DFT results

[r²SCAN] InGaZnO4 in the amorphous state, 11 O atoms (those within 4 Å of the defect) at an O vacancy (charge 0; the missing O was bonded to 2 Ga and 1 Zn; nearest metals Ga at 1.4 Å, Ga at 1.5 Å, Zn at 2.8 Å, In at 2.9 Å and In at 3.4 Å) (remark: not checked against measurements; a learned potential made the glass; includes a lasting rearrangement of the glass): mean initial-state O 1s binding-energy shift (relative to the same atoms without the defect) = -0.10 eV